[r²SCAN] (110) tetragonal Fe8 Ir1 surface (space group I4/mmm, No. 139), film thickness 12.1 Å: work function φ = 4.79 eV